First-principles data

Within DFT (r2SCAN), V2Ir3Sn in P4/mmm is found to have a cell volume per atom of 14.8 Å³ per atom. ScPt2Zn in I4/mmm was studied in PET-MAD-S 1.6 (machine-learned potential) (remark: without LO-TO splitting), where its ω_max(Γ) equals 264 1/cm. Within PET-OMat-S (machine-learned potential), zinc-blende BeSe (+1.5% biaxial strain in the (001) plane) is found to have a cell volume per atom of 17.7 Å³ per atom. GeSi3C6 in Cm (at 10 GPa) was studied in hybrid DFT (HSE06), where its cell volume per atom equals 9.3 Å³ per atom. Within DFT (r2SCAN), CaZnSe2 in R-3m (remark: without LO-TO splitting) is found to have an ω_max(Γ) of 225 1/cm. Within hybrid DFT (HSE06), AgCuAl6 in Cmmm (remark: doubtful: it includes the strain energy of another functional's geometry) is found to have a formation energy of -0.03 eV per atom. Within rev-vdW-DF2, NbWSSe3 in P3m1 (at 4 GPa) is found to have an average DOS within approximately ±0.2 eV of the Fermi level of 0.465 states/eV per atom. Within DFT (PBEsol), WMoSi in Pmmn is found to have an average DOS within approximately ±0.2 eV of the Fermi level of 0.474 states/eV per atom, a G_Hill of 129.7 GPa, a Young's modulus (Voigt–Reuss–Hill average) of 332.9 GPa, a polarization-averaged intraband plasma energy of 4.010 eV, an orientationally averaged ρλ figure of merit of 15.06 10⁻¹⁶ Ω m² and a Poisson's ratio (Voigt–Reuss–Hill average) of 0.284. Within hybrid DFT (HSE06), Pb7Sn3 in C2/m (-1% biaxial strain in the (001) plane) is found to have a computed energy gap of 0.00 eV. ZnHgO2 in C2/c (-4.5% biaxial strain in the (001) plane) was studied in DFT (PBEsol), where its strain energy per atom equals 18.97 meV atom⁻¹ and its average in-plane stress (tensile positive) equals -5.087 GPa. MgHgBeS3 in Imm2 was studied in DFT (PBEsol), where its cell volume per atom equals 20.2 Å³ per atom. TiWNi2Zn2 in P-3m1 was studied in SevenNet-0 (machine-learned potential), where its incompressibility equals 163 GPa. NaHSe in R-3m was studied in SCAN0, where its computed minimum direct band gap equals 4.718 eV. Within PBEsol+SOC, CoNi5Al2 in I4/mmm (remark: doubtful: it includes the strain energy of another functional's geometry) is found to have a formation energy referenced to the Pm-3m phases of Ni3Al and Co3Al of 13.95 meV atom⁻¹. CaAg4P2 in Cmmm (-0.8% biaxial strain in the (001) plane) was studied in DFT (PBEsol), where its lowest zone-center optical phonon frequency (negative if imaginary) equals 79.12 1/cm. Within BEEF-vdW, TiCoGe in P-62m (remark: doubtful: the average over energy may be far from the value at the Fermi level itself, and can even change the other way) is found to have an average DOS within approximately ±0.2 eV of the Fermi level of 0.799 states/eV per atom.